According to PW6B95-D3(BJ)//ωB97X-D3(BJ), the reactant complex of the gas-phase abstraction Al(CH3CH(CH3)O)(CH3)2 + Cl → Al(CH3C(CH3)O)(CH3)2 + HCl (multiplicity: doublet) (remark: not checked against measurements) has an enthalpy relative to the separated reactants at 298 K of -196.6 kJ mol⁻¹.

At the harmonic transition-state theory on rev-vdW-DF2 level, *H2O → *OH + *H on Ir(111) predosed with chlorine to 7.8 atoms nm⁻² (slab cell with a surface area of 1.03 nm²) (remark: this method missed its lab check on clean surfaces' barriers; the layer rearranges into a higher form than its reference, and a lower one may exist; the search may have missed a lower arrangement of the layer) shows a lg(k_fwd/s⁻¹) at 200 °C of -1.6, a lg(k_fwd/s⁻¹) at 300 °C of 1.0, a lg(k_fwd/s⁻¹) at 400 °C of 2.8, a log10 kb (s⁻¹ per site, unit coverages) at 300 °C of 9.9 and a log10 of the reactive sticking probability at 300 °C, assuming no blocking by the layer of -9.0.

According to HSE06, S on Ge's site next to a vacancy of Ge in diamond-cubic Ge [Fd-3m] (in its lowest form at each charge) has a relaxation volume in charge state -1 with the Fermi level at the valence band maximum of -16.8 Å³, a relaxation volume ΔV_rel of the -1 charge state, Fermi energy at the conduction band edge of -25.0 Å³, a biaxial strain coefficient of the defect formation energy ((001) plane, tensile positive), lowest value over all orientations, charge state -1, Fermi energy at the valence-band edge of 76 meV/%, a max. slope of formation energy vs. (001) biaxial tensile strain across orientational variants of the defect, q = -1, EF = VBM of 145 meV/%, a strain derivative of the defect formation energy for uniaxial stress along [110] (tensile strain positive), charge state -1, EF at the VBM, minimum over defect orientations of 8 meV/% and a strain coefficient of the formation energy (tension positive) for uniaxial loading along [110] with free lateral relaxation, most positive over orientations, charge -1, Fermi level at EV of 134 meV/%.

At the rev-vdW-DF2 level, the reaction HfCp(NH)Cl* → HfCp(NH)* + Cl* on Hf/N-terminated HfN(100) shows a breaking Hf-Cl bond distance at the TS of 3.42 Å, a TS imaginary mode frequency with a frozen slab (absolute value) of 61 cm⁻¹, a net Bader charge of the adsorbate at the transition state of -0.90 e and a ZPE correction to the forward barrier of -0.02 eV.